Computed values

Compound & Space group & System & Functional & Remark & Result \\
\hline
La2Mg3Ag9 & C222 & - & DFT-r2SCAN & - & average energy of a set of vacancies 1.01 eV \\
orthorhombic Co$_{4}$Mg$_{9}$Y$_{11}$ & Cmmm & (310) surface plane & DFT-r2SCAN & - & γ$_{surf}$ 1.09 J m-2 \\
Zr5N6 & C2/m & - & DFT (LDA) & - & mass density 6.59 g/cm^3; energy relative to competing phases 23 meV/atom; electronic density of states at the Fermi level N(E$_{F}$) 0.24 per eV per atom \\
La4Pt3Ga & Pmm2 & (001) surface & DFT-r2SCAN & on the first side of (001), C next to La, H to La and Pt & ΔE‡_diss(CH$_{4}$*, r²SCAN) 0.91 eV; E$_{a}$(CH$_{4}$(g) dissociative adsorption, r2SCAN) 0.757 eV; r2SCAN final-state (FS) energy of CH$_{4}$ split into neighbouring adsorbates -0.04 eV; DFT-r2SCAN transition-state energy for bond cleavage in CH$_{4}$ 0.76 eV \\
tetragonal Ga$_{2}$SSn & I$\bar{4}$2d & (110) surface plane & DFT-r2SCAN & - & γ$_{surf}$ 0.49 J m-2 \\
monoclinic magnesium indium sulfide (MgIn$_{2}$S$_{4}$) & C2/m & - & r2SCAN+rVV10 & - & enthalpy of formation -1.01 eV atom⁻¹ \\
orthorhombic GaIr$_{3}$O$_{8}$ & Immm & - & DFT-r2SCAN & - & enthalpy of formation -1.16 eV atom⁻¹ \\
TiMoN2 & P-6m2 & no spin & DFT-HSE06 & - & calculated bandgap 0.00 eV \\